Simulation summary

1. otherwise clean AlAs(110), reaction SiH3* → SiH2* + H* (decomposition of an adsorbed fragment; the group's H moves to a surface Al atom that is two bonds from its site, and its Si atom bonds to a surface As atom that is three or more bonds from its site) at two bonded surface atoms (Al-SiH3 and As-H), 1.36 nm² cell: r2SCAN+rVV10 H-Al distance at the transition state (a bond that the reaction forms) 1.74 Å, Si-As distance at the transition state (a bond that the reaction forms) 2.89 Å, Si-H distance at the transition state (a bond that the reaction breaks) 1.97 Å, lower bound on the transition state's imaginary frequency 365 cm-1